{"compound": "O interstitial near the amorphous ZrO₂/amorphous Al₂O₃ interface", "system": "host a-ZrO₂, depth from interface 2: 3.2 Å, bonded neighbors: 2 O at q = +2, 3 Zr at q = -2", "method": "r2SCAN meta-GGA", "remark": "one site in one model; the same calculation in HSE06 missed its lab check", "transition level above valence band of amorphous ZrO2 (0/-2) [eV]": 1.03}
{"compound": "interstitial O near the interface of amorphous ZrO2 on amorphous SiO2", "system": "0.8 Å into the amorphous ZrO2 from interface 1, bonded to 2 O at charge +2, bonded to 3 Zr at charge -2", "method": "TASK", "remark": "one site in one model; a metastable level in HSE06; the defect moves or rebonds away from this site; its depth differs with its charge; the same calculation in HSE06 missed its lab check", "transition level above valence band of amorphous ZrO2 (+1/0) [eV]": 0.43}